First-principles data

| Crystal | Symmetry | Case | Method | Remark | Energy relative to the ordered Amm2 structure [meV per atom] |
|---|---|---|---|---|---|
| FeCoB2 | No. 11 | P21/m site ordering, fraction of unlike pairs = 60% | r2SCAN | doubtful: it includes the strain energy of another functional's geometry | 12.74 |
| Ta2V2CrRh | No. 2 | - | HSE06 | doubtful: it includes the strain energy of another functional's geometry | 33.40 |
| NbWB2 | No. 1 | P1 site ordering, fraction of unlike pairs = 60% | LDA | doubtful: it includes the strain energy of another functional's geometry | -0.557 |
| GaSc2N3 | No. 63 | Cmcm site ordering, fraction of unlike pairs = 22% | HSE06 | doubtful: it includes the strain energy of another functional's geometry | -24.65 |
| CdPb3SSe3 | No. 44 | Imm2 site ordering, fraction of unlike pairs = 50% | HSE06 | doubtful: it includes the strain energy of another functional's geometry | -0.562 |
| ordered Sc0.5In0.25Ga0.25N | No. 44 | - | HSE06 | - | -11.73 |
| ordered Ga0.5Al0.5BAs2 | No. 44 | - | PBEsol+D3(BJ) | doubtful: it includes the strain energy of another functional's geometry | 41.02 |
| Fe2CoNiB4 | No. 6 | ordered variant in Pm | PET-OMat-S (machine-learned potential) | - | -3.147 |
| ordered Hf0.5Zr1.5MoSi2 | No. 8 | - | HSE06 | doubtful: it includes the strain energy of another functional's geometry | 0.234 |
| B2PN | No. 6 | - | rSCAN | doubtful: it includes the strain energy of another functional's geometry | 8.969 |
| ordered Mg3Si0.5Ge1.5 | No. 74 | - | WC | doubtful: it includes the strain energy of another functional's geometry | 0.521 |
| Sr3Pd3Ga2Sn | Cm | - | HSE06 | doubtful: it includes the strain energy of another functional's geometry | -7.892 |
| HfZr2Pt2NiAl3 | No. 46 | - | HSE06 | doubtful: it includes the strain energy of another functional's geometry | -6.223 |
| NbVB2 | P-1 | - | rVV10 | doubtful: it includes the strain energy of another functional's geometry | 19.54 |
| Ba2Mg6Si2Ge | No. 8 | - | HSE06 | doubtful: it includes the strain energy of another functional's geometry | 0.015 |
| La3Ag2NiGa2Sn | Imm2 | - | HSE06 | doubtful: it includes the strain energy of another functional's geometry | 3.062 |
| GeSn3TeSe3 | Imma | Imma order with 50% unlike pairs | PET-OMAD-S (machine-learned potential) | doubtful: the cells may differ in a second way, such as a distortion that only some of them made, so their differences needn't come from the stated change | 17.24 |
| ordered Ta1.5Nb0.5Ru | No. 12 | - | LDA | doubtful: it includes the strain energy of another functional's geometry | -0.382 |
| Sc2ZrNiCu2Ga3 | No. 46 | - | HISS | doubtful: it includes the strain energy of another functional's geometry | -3.925 |
| VMoB2 | P-1 | - | PET-OMat-S (machine-learned potential) | - | 14.31 |
| Cd2Hg2SeTe3 | P1 | - | revPBE0 | doubtful: it includes the strain energy of another functional's geometry | 3.967 |